First-principles data

HSE06 predicts that technetium incorporated on the hafnium sublattice in monoclinic hafnia (charge +1, spin 1, about C1 symmetry, nucleus: O with 1 Tc at 1.99 Å and 2 Hf at 2.09 Å, 1.99 Å from the atom with the most spin) has a net p spin on the atom (in its PAW sphere) of 0.016 electrons.
HSE06 gives the Mg_Al–Si_Al pair in θ-aluminum oxide [C2/m, monoclinic] (charge +1, spin 1/2, on the Al site with 4 O at a mean 1.77 Å and the Al site with 6 O at a mean 1.93 Å, about C1 symmetry, nucleus: O with 3 Al at 1.76 to 1.89 Å, 2.96 Å from the atom with the most spin) (remark: HSE06, which gave the structure, may spread the hole too far) a net p spin on the atom (in its PAW sphere) of 0.030 electrons.
HSE06 predicts that the Nb_Zr–Y_Zr pair in baddeleyite (zirconium dioxide) (charge +1, spin 1/2, about C1 symmetry, nucleus: O with 2 Zr at 2.17 to 2.19 Å and 1 Y at 2.36 Å, with the most spin) has a net p spin on the atom (in its PAW sphere) of 0.658 electrons.
HSE06 predicts that Y on Al's site next to a vacancy of N in wurtzite AlN [P63mc] (charge -1, spin 1, about Cs symmetry, nucleus: N with 4 Al at 1.88 to 1.91 Å, 4.2 Å from the atom with the most spin, mean of 2 alike) (remark: the ground state is unsure) has a net p spin on the atom (in its PAW sphere) of 0.018 electrons.